First-principles data

We ran HSE06 on Pb substituting for Mg in MgMnP in P4/nmm (1 in 8) and found that its substitution energy is 2.09 eV. When Ca_{K} in Rb₂KNbO₄ in I-42m (1 in 4) is calculated with HSE06 (remark: doubtful: it includes the strain energy of another functional's geometry), the substitution energy is 0.38 eV. We ran PBEsol on Bi_{Mo} in Mo₃Ir in Pm-3n (1 in 24) and found that its substitution energy is 2.53 eV. When Ge_{Si} (next to 3 Hf and 6 Pt) in Hf₃Pt₄Si₄ in C2/m (1 in 12) is calculated with PBEsol, the substitution energy is 0.81 eV. When In_{Al} in Ag₂TlAlS₄ in I-4 (1 in 4) is calculated with LDA (remark: doubtful: it includes the strain energy of another functional's geometry), the substitution energy is 1.53 eV. When Mo_{Au} in B11 TiAu (1 in 16) is calculated with PBEsol, the substitution energy is 1.97 eV. We ran PBEsol on Se_{Cl} (1-fold site) in diaboleite (H₄Pb₂CuO₄Cl₂) (1 in 4) and found that its substitution energy is 2.31 eV. When N_{O} in K₂H₂MnOF₅ in P2₁/m (1 in 4) is calculated with r²SCAN+rVV10 (remark: not the ground state; doubtful: it includes the strain energy of another functional's geometry), the substitution energy is 4.35 eV.